Calculated properties

CuCoP2O7 (C2), at 8 GPa by GGA-PBEsol -> max. atomic spin moment ms 2.775 Bohr magnetons
BaCoC2O6 (R-3m), spins alternating (0001) planes by HSE06 hybrid DFT -> max. atomic spin moment ms 2.738 Bohr magnetons
orthorhombic LaFeSe3 (Pnma), ferromagnetically ordered by HSE06 hybrid DFT -> max. atomic spin moment ms 3.762 Bohr magnetons
cubic Sr2CrTaO6 (Fm-3m), ferromagnetically ordered by GGA-PBEsol -> max. atomic spin moment ms 2.629 Bohr magnetons
monoclinic CrAsSe4 (C2/m), spin spiral with a rotation angle of 120° by DFT-LDA -> max. atomic spin moment ms 2.048 Bohr magnetons, ΔE relative to the FM-initialised state 98.38 meV per Cr atom
monoclinic Ca2ScRuO6 (C2/m) by HSE06 hybrid DFT -> max. atomic spin moment ms 2.187 Bohr magnetons
CsRbMgCrH6 (P3m1), spins alternating (10-11) planes by GGA-PBEsol -> max. atomic spin moment ms 1.497 Bohr magnetons, total energy with respect to the ferromagnetically initialized calculation 1.27 meV per Cr atom
Li2InNiF8 (Cmmm), at 9 GPa by r2SCAN meta-GGA -> max. atomic spin moment ms 0.887 Bohr magnetons